DFT results

When Si:ZrO2, tetragonal P42/nmc, 6.25% cation-site substitution, dopants ordered into adjacent cation planes in turn perpendicular to the polar-phase c axis (Zr30Si2O64 supercell, cell shape and volume relaxed to zero stress) is calculated with hybrid DFT (HSE06) (remark: not checked against measurements; the tetragonal cell is distorted, and is tetragonal only on average), the mean high-frequency relative permittivity is 4.62.